orthorhombic ordered Cs₀.₅K₀.₅InSb₄ (013) in Pmn2₁, No. 31 by r2SCAN+rVV10 (remark: may be polar) → surface formation energy 0.52 J/m2
triclinic ordered CsRbTe₁.₅S₁.₅ (1-11) in P1, No. 1 by r2SCAN+rVV10 → surface formation energy 0.26 J/m2